Simulation summary

crystal; space group; method; remark; result
Mg2Pb4S5Se; Pmm2; GGA-PBEsol; doubtful; hole mass (harmonic mean over directions) 0.368 m_e
PdKRbBr2Cl2; P2/m, No. 10; AM05; doubtful; hole mass (harmonic mean over directions) 3.272 m_e
BaAs2Bi; C2/m, No. 12; r2SCAN meta-GGA; doubtful: the gap is so narrow that the bands may be inverted; hole mass (harmonic mean over directions) 0.772 m_e
ZnCdMgSe3; Cm, No. 8; r²SCAN+D3(BJ); -; hole mass (harmonic mean over directions) 0.393 m_e
VMg2I6; P-31m, No. 162; vdW-DF2; doubtful; hole mass (harmonic mean over directions) 2.754 m_e
Be4Br6ICl; P1, No. 1; MGGAC; doubtful; hole mass (harmonic mean over directions) 5.313 m_e
TaSr3N3; Cmcm, No. 63; r2SCAN meta-GGA; doubtful; hole mass (harmonic mean over directions) 1.379 m_e
BeCd2MgTe4; Pm, No. 6; r²SCAN+D4; -; hole mass (harmonic mean over directions) 0.366 m_e
AlIn2P2N; Cm, No. 8; HSE06 hybrid DFT; doubtful; hole mass (harmonic mean over directions) 0.535 m_e
indium arsenate; Cmcm, No. 63; DFT-LDA; -; "hole mass (harmonic mean over directions) 1.590 m_e; shear modulus (Hill average) 41.37 GPa; Young's modulus (Hill average) 106.0 GPa; Poisson's ratio (Hill average) 0.281; longitudinal speed of sound in a polycrystal 4.945 km/s"
HgCs2GeCl6; Fm-3m, No. 225; WC; -; hole mass (harmonic mean over directions) 0.466 m_e
Al2GaPO7; Cm; BEEF-vdW; doubtful; hole mass (harmonic mean over directions) 3.819 m_e
VMnAl2; F-43m; GGA-PBEsol; doubtful: the gap is so narrow that the bands may be inverted; hole mass (harmonic mean over directions) 0.544 m_e
In2BaTe2Se2; C2, No. 5; rev-vdW-DF2; doubtful; hole mass (harmonic mean over directions) 0.828 m_e
Ta2Sr3O8; R-3m, No. 166; r2SCAN meta-GGA; doubtful; hole mass (harmonic mean over directions) 2.247 m_e
SnCaO2S; P4mm, No. 99; r2SCAN meta-GGA; doubtful; hole mass (harmonic mean over directions) 1.172 m_e
PbSnCs4Sb4; I222, No. 23; GGA-PBEsol; doubtful: the gap is so narrow that the bands may be inverted; hole mass (harmonic mean over directions) 0.701 m_e
Au2AgTeSe3Cl; Cm, No. 8; AK13; -; hole mass (harmonic mean over directions) 0.638 m_e
LaAcK2S4; P2/m, No. 10; SOGGA; -; hole mass (harmonic mean over directions) 0.734 m_e
scandium aluminate; R-3c, No. 167; WC; -; hole mass (harmonic mean over directions) 0.903 m_e
ZrCaGe2O7; C2, No. 5; DFT-LDA; -; hole mass (harmonic mean over directions) 2.080 m_e
lithium zinc phosphate; I-4, No. 82; TASK; -; hole mass (harmonic mean over directions) 2.894 m_e
Au2GeS3; Cc, No. 9; GGA-PBEsol; doubtful: the gap is so narrow that the bands may be inverted; hole mass (harmonic mean over directions) 0.362 m_e
Ca2GeI6; R-3m; rVV10; doubtful; hole mass (harmonic mean over directions) 2.246 m_e
sodium indium tungstate; P-3m1, No. 164; HLE17; doubtful; hole mass (harmonic mean over directions) 3.691 m_e
MgPbS2; C2/m, No. 12; HLE16; -; hole mass (harmonic mean over directions) 0.439 m_e
TiZn6O8; Fm-3m, No. 225; DFT-LDA; -; hole mass (harmonic mean over directions) 0.840 m_e
CoAgSeS; Cm, No. 8; r²SCAN+rVV10; doubtful: the gap is so narrow that the bands may be inverted; hole mass (harmonic mean over directions) 0.933 m_e
Nb2TiBaO8; P-3m1, No. 164; r²SCAN+rVV10; doubtful; hole mass (harmonic mean over directions) 3.700 m_e
La4Te2Se2H3F; Cm; GGA-PBEsol; -; "hole mass (harmonic mean over directions) 1.569 m_e; shear modulus (Hill average) 47.29 GPa; Young's modulus (Hill average) 117.2 GPa; highest zone-centre vibration of the computed cell 998.5 cm⁻¹; energy of mixing from La2TeSeH2 and La2TeSeF2 in the P-6m2 structure 3.261 meV/atom; Poisson's ratio (Hill average) 0.239"
Pb2Sb2O4BrCl; Amm2, No. 38; BEEF-vdW; -; "hole mass (harmonic mean over directions) 2.368 m_e; shear modulus (Hill average) 21.60 GPa; Young's modulus (Hill average) 55.59 GPa; highest zone-centre vibration of the computed cell 538.9 cm⁻¹; energy of mixing from PbSbO2Br and PbSbO2Cl in the Cmcm structure 2.565 meV/atom; Poisson's ratio (Hill average) 0.287"
Cu2ScYO2S2; P4mm, No. 99; TASK; -; hole mass (harmonic mean over directions) 1.046 m_e